Computed values

At the GGA-PBEsol level, Al impurity at the Σ5 (310)[001] symmetric tilt grain boundary in face-centered cubic Ir (one solute per 0.94 nm² of boundary area) (remark: only its sign in r2SCAN was checked against measurements) shows a free-surface minus interface segregation energy per solute atom (Rice-Wang, negative = embrittling), with the solute at its as-cleaved surface site of 0.09 eV.
According to r²SCAN, Pt segregant at the coincidence interface between Cu(111) and β-Si3N4(0001) (one solute per 0.50 nm² of interface, lattice-matched at 9:1 surface cells with a 0° twist, mismatch strain of -0.3% and -0.3% taken up by Si3N4) (remark: this method missed its lab check; an idealized interface, with no sites tried inside the Si3N4; the conductor would break within itself first; the fracture surfaces are metastable) has a Rice-Wang strengthening energy per solute atom (positive = strengthening, negative = embrittling), solute remaining on the Cu surface of 0.14 eV and a change in ideal work of separation per area, solute remaining on the Cu surface of 0.05 J m-2.
According to r²SCAN, grain-boundary Ti in fcc Cu (Σ9 asymmetric tilt, planes (111)/(-1-15), axis [1-10]) (one solute per 1.00 nm² of boundary area) (remark: only its sign was checked against measurements) has a Rice-Wang embrittlement energy per solute atom, signed negative for embrittlers and positive for cohesion enhancers, solute at its lowest-energy site on either fracture surface of 0.18 eV and a W_sep(segregated) − W_sep(clean), solute at the lowest-energy site on either fracture surface of 0.03 J m-2.
At the RPBE level, interstitial B segregated to the RhAl(110)/α-quartz SiO2(0001) interface with O termination of the SiO2 (one solute per 1.25 nm² of interface, lattice-matched at 10:6 surface cells with a 0° twist, mismatch strain of 0.9% and -1.1% taken up by SiO2) (remark: the same calculation in r2SCAN missed its lab check; an idealized interface, with no sites tried inside the SiO2; the partner has distorted; a lower structure may exist; the conductor would break within itself first; the fracture surfaces are metastable; the bare oxygen-rich face may have a lower form) shows a Rice-Wang embrittlement energy per solute atom, signed negative for embrittlers and positive for cohesion enhancers, solute ending up on the RhAl fracture surface of 0.05 eV.
At the RPBE level, Si at the Rh(111)/TaN(0001) coincidence interface with N-terminated WC-type TaN (one solute per 1.00 nm² of interface, lattice-matched at 16:13 surface cells with a 13.9° twist, mismatch strain of 1.5% and 1.5% taken up by TaN) (remark: the same calculation in r2SCAN missed its lab check; an idealized interface, with no sites tried inside the TaN; the fracture surfaces are metastable) shows a Rice-Wang strengthening energy per solute atom (positive = strengthening, negative = embrittling), solute remaining on the Rh surface of -0.24 eV.
According to GGA-PBEsol, P at the (10-12)[1-210] symmetric tilt grain boundary in hcp Ru (one solute atom per 0.69 nm²) (remark: only its sign in r2SCAN was checked against measurements) has a Rice-Wang embrittlement energy per solute atom, signed negative for embrittlers and positive for cohesion enhancers, solute at its lowest-energy site on either fracture surface of -1.58 eV.
According to r²SCAN, interstitial O at the Σ7 (321)[-111] symmetric tilt grain boundary in CsCl-type NiAl (one solute per 0.92 nm² of boundary area) (remark: not checked against measurements) has a free-surface minus interface segregation energy per solute atom (Rice-Wang, negative = embrittling), with the solute at its as-cleaved surface site of -0.90 eV, a ΔW_sep per unit area, no solute redistribution after cleavage of -0.16 J m-2 and an EFS^seg (interstitial site in bulk NiAl, solute unmoved by the cleavage, negative = binding) of -2.45 eV.
At the GGA-PBEsol level, Zr at the Σ3 (110) twist grain boundary in bcc Mo (one solute atom per 0.84 nm²) (remark: only its sign in r2SCAN was checked against measurements) shows a Rice-Wang embrittlement energy per solute atom, signed negative for embrittlers and positive for cohesion enhancers, solute at its lowest-energy site on either fracture surface of -1.04 eV.